DFT results

[LAK on r2SCAN geometries] low-density a-InGaZnO4 (ρ = 4.75 g/cm³), Zn atom (bonded to 4 O at 1.94 to 2.11 Å), defect-free, quenched sample 6 (remark: such values missed their lab check; a learned potential made the glass; the sign means little, as η is near 1): nuclear quadrupole coupling constant C_Q of ⁶⁷Zn = -21.8 MHz